## amorphous InGaZnO4 of low density (5.53 g/cm³), O atom (bonded to 1 In, 1 Ga and 1 Zn at 1.82 to 2.14 Å), defect-free, quenched sample 6
r2SCAN results
remark: such values missed their lab check; a learned potential made the glass; the sign means little, as η is near 1
¹⁷O quadrupole coupling constant (C_Q): 4.72 MHz
η_Q: 0.94

## amorphous Al2O3 surface with an OH density of 7.2 nm⁻², reaction Mo(MeCp)(CO)2(NO) → Mo(MeCp)(CO)(NO)* + CO (Mo(MeCp)(CO)2(NO) = dicarbonyl(methylcyclopentadienyl)(nitrosyl)molybdenum) at a full inhibitor layer of (dimethylamino)trimethylsilane (bound by SiMe3(NMe2) + H* → SiC3H9* + C2H7N; 2.7 per nm²), less one molecule per cell,, 1.11 nm² cell
optB88-vdW//r²SCAN+rVV10 results
remark: not checked against measurements; from a constrained structure, not a true saddle; one patch of a glass that a learned potential made; the slab has a lower form; the true top may be higher
transition-state energy referenced to the reactants at infinite separation: -0.29 eV
ΔE‡ (from the adsorbed state): 0.74 eV
shift of the transition-state energy by the inhibitor, inhibited less uninhibited surface, each at its best site: -0.33 eV

## Si2H6 adsorbed on the clean AlN(10-10) surface, coverage 1.08 per nm², intact
r²SCAN+rVV10 results
remark: not checked against measurements; at best metastable, as a reacted form is lower in r2SCAN+rVV10
electronic adsorption energy ΔE_ads, exothermic negative: -0.85 eV

## two-atom system of uncharged Mn and Ag in free space, lowest electronic state found, classical scattering by the repulsive part of the potential, Mn striking Ag at rest, by laboratory energy
scalar-relativistic r²SCAN results
remark: not checked against measurements
S_n at 151 eV: 277 eV Å²
S_n at 453 eV: 508 eV Å²
S_n at 1509 eV: 937 eV Å²
S_n at 4528 eV: 1510 eV Å²